{"compound": "MnPt5Ga4", "space_group": "P4/mmm", "method": "DFT (PBEsol)", "density of states within about 0.2 eV of the Fermi level [states/eV per atom]": 0.355, "spin polarisation near the Fermi level [%]": -2.68, "largest spin moment on one atom [μB]": 3.777}
{"compound": "SrSnS3", "space_group": "Pm-3m", "method": "r2SCAN-L", "density of states within about 0.2 eV of the Fermi level [states/eV per atom]": 0.425}
{"compound": "Ti2VSSe5", "space_group": "P3m1", "system": "strained +3% in shear between [11-20] and [1-100]", "method": "DFT-LDA", "density of states within about 0.2 eV of the Fermi level [states/eV per atom]": 0.411, "spin polarisation near the Fermi level [%]": 25.96, "largest spin moment on one atom [μB]": 1.052}
{"compound": "Ge3Te4", "space_group": "R-3m", "method": "MS0", "remark": "doubtful", "density of states within about 0.2 eV of the Fermi level [states/eV per atom]": 0.518}